Computed values

monoclinic TlLaP₂S₆ (P2₁/c, no. 14) / r²SCAN+rVV10 / distance between the nearest phosphorus and sulfur atoms 2.00 angstrom / distance between the nearest lanthanum and sulfur atoms 3.00 angstrom / distance between the nearest thallium and sulfur atoms 3.21 angstrom
monoclinic Sr₂AgGe₂ (C2/m, no. 12) / r²SCAN / nearest-neighbour spacing d(Ge–Ge) 2.44 angstrom / distance between the nearest silver and germanium atoms 2.68 angstrom / distance between the nearest strontium and germanium atoms 3.25 angstrom
tetragonal Hf₅Ni₂Ir (I4/mcm, no. 140) / r²SCAN / nearest-neighbour spacing d(Ni–Ni) 2.38 angstrom / distance between the nearest hafnium and nickel atoms 2.54 angstrom / distance between the nearest hafnium and iridium atoms 2.77 angstrom
Ni2SbTe3 (C2/m) / r²SCAN / distance between the nearest nickel and tellurium atoms 2.54 angstrom / distance between the nearest nickel and antimony atoms 2.60 angstrom
hexagonal La₂Pd₃Sb (P6₃/mmc, no. 194) / r²SCAN / nearest-neighbour spacing d(Pd–Pd) 2.64 angstrom / distance between the nearest palladium and antimony atoms 2.64 angstrom / distance between the nearest lanthanum and palladium atoms 3.25 angstrom
MgAl3 (Pm-3m) / r²SCAN / distance between the nearest magnesium and aluminum atoms 2.90 angstrom
orthorhombic Y₃Ag₄Zn₂ (Amm2, no. 38) / r²SCAN / distance between the nearest silver and zinc atoms 2.69 angstrom / nearest-neighbour spacing d(Ag–Ag) 2.84 angstrom / distance between the nearest yttrium and silver atoms 2.97 angstrom
monoclinic Ti₄V₂C₃S₃ (C2/c, no. 15) / r²SCAN / distance between the nearest vanadium and carbon atoms 2.09 angstrom / distance between the nearest titanium and carbon atoms 2.14 angstrom / distance between the nearest titanium and sulfur atoms 2.49 angstrom
tetragonal MnPt₂Cu (P4/mmm, no. 123) / r²SCAN / distance between the nearest platinum and copper atoms 2.64 angstrom / distance between the nearest manganese and platinum atoms 2.70 angstrom
orthorhombic Sr₂MgTe₃ (Pnma, no. 62) / r²SCAN+rVV10 / distance between the nearest magnesium and tellurium atoms 2.74 angstrom / distance between the nearest strontium and tellurium atoms 3.30 angstrom
orthorhombic SrMnF₄ (Cmcm, no. 63) / r²SCAN+U / distance between the nearest manganese and fluorine atoms 2.02 angstrom / distance between the nearest strontium and fluorine atoms 2.49 angstrom
Sc6GeAs5 (C2/m) / r²SCAN / distance between the nearest scandium and arsenic atoms 2.73 angstrom / distance between the nearest scandium and germanium atoms 2.75 angstrom